Calculated properties

Task: estimate the LDA result for Na2MoF6 (P-31m).
Answer: net spin moment 0.22 Bohr magnetons per atom

Task: estimate the HSE06 result for a neutral Si vacancy (site 1 of 2) in SiO2 (Pmma) (36-atom cell).
Answer: computed maximum gap around the Fermi energy 3.345 eV, computed HOMO-LUMO energy gap ΔEHL 0.440 eV, total spin magnetic moment of the cell 4 μ_B and largest atomic spin magnetic moment 0.794 μ_B
When undoped SiO2 (phase not stated) is measured, the band gap is 9.0 eV (300 K).

Task: estimate the r2SCAN result for CsRbAuP(010) surface (Ama2) (slab thickness = 7.6 Å).
Answer: E_vac − EF 1.67 eV

Task: estimate the HSE06 result for Pb2Sn6Se5S3 (Cm).
Answer: computed band gap 0.89 eV

Q: What does HSE06 give for CoPdCuSn(11-20) surface (P3m1) (slab thickness = 5.8 Å)?
A: The net spin moment is 0.48 Bohr magnetons per atom.

Q: What does HSE12s give for the (100) surface of Au3Ag7 (C2/m) (7.9 Å film) (remark: doubtful: it includes the strain energy of another functional's geometry)?
A: The surface energy σ is 0.91 J/m^2.

Task: estimate the HSE06 result for Se substituting for Br in KHBr2 (I4/mcm) (1 in 16).
Answer: computed maximum gap around the Fermi energy 3.379 eV, computed HOMO-LUMO energy gap ΔEHL 1.430 eV and total spin magnetic moment of the cell 1 μ_B

Task: estimate the r2SCAN result for TlHfS2F (P2_1/m).
Answer: V/N 23.7 Å3/atom

Task: estimate the rVV10 result for Cu substituting for Mg (site 1 of 4) in Ca3Mg8La (R3m) (1 in 32).
Answer: density of states within about 0.4 eV of the Fermi energy 0.748 states/eV per atom

Task: estimate the HISS result for CoPt2O6(10-10) surface (P-31m) (slab thickness = 13.2 Å) (remark: doubtful: it includes the strain energy of another functional's geometry).
Answer: surface energy σ 2.33 J/m^2

Task: estimate the PBEsol result for Cs2CuBrCl6 (I4/mmm).
Answer: computed band gap 0.56 eV

Task: estimate the PBEsol result for a neutral Al vacancy (next to 5 Ag, 3 Al and 4 Cu) in Ag2CuAl4 (Imm2) (35-atom cell).
Answer: density of states within about 0.4 eV of the Fermi energy 0.336 states/eV per atom

Task: estimate the r2SCAN result for Nb12TaMo3 (Amm2).
Answer: V/N 17.5 Å3/atom

Q: What does HSE12s give for Zr3C2Si (P63/mmc)?
A: The density of states within about 0.4 eV of the Fermi energy is 0.253 states/eV per atom.

Task: estimate the PET-OMat-S (machine-learned potential) result for Ni2InBi3 (P42/mcm).
Answer: V/N 23.6 Å3/atom

Q: What does HSE06 give for the Va_Ge^0 defect (next to 1 Ni, 3 Pt and 6 Ti) in Ti4Pt3NiGe4 (Amm2) (24-atom cell, μi = μi(pure element)) (remark: doubtful: it includes the strain energy of another functional's geometry)?
A: The E_f is 4.55 eV.

Task: estimate the HSE06 result for the Sb_Sn defect (8-fold site) in Hf5Sn4 (P6_3/mcm) (1 in every 16 substituted).
Answer: density of states within about 0.4 eV of the Fermi energy 0.378 states/eV per atom

Q: What does PBEsol give for TaTiNb16 (C2/m)?
A: The average distance between Ta and its 8 nearest neighbours is 2.834 Å and the average distance between Ti and its 8 nearest neighbours is 2.837 Å.

Q: What does N12-SX give for NdAsO4 (I41/a)?
A: The net spin moment is 0.50 Bohr magnetons per atom.

Task: estimate the PBEsol result for La4PdRh3 (Cm).
Answer: ΔEf -0.71 eV per atom

Q: What does PBEsol give for BaInP (P4/nmm)?
A: The ΔEf is -0.68 eV per atom.

Q: What does PBEsol give for NbPdZn2(110) surface (P4/mmm) (slab thickness = 6.1 Å) (remark: doubtful)?
A: The density of states within about 0.2 eV of the Fermi energy is 0.792 states/eV per atom.

Q: What does optB86b-vdW give for Hf2Ti2N (Cmmm)?
A: The density of states within about 0.4 eV of the Fermi energy is 0.900 states/eV per atom.

Q: What does M06-HF give for the C_i^0 defect in ordered Sn0.125Si0.875C (C2) (cell size N_atoms = 48)?
A: The computed HOMO-LUMO energy gap ΔEHL is 5.910 eV.